Simulation summary

Measurements on unstrained ZnSnAs2 (I-42d) find a band gap of 0.7 eV. Calculations on chalcopyrite zinc tin arsenide in I-42d (+2.4% [110] uniaxial strain) with r²SCAN50 yield a calculated electronic band gap of 2.55 eV.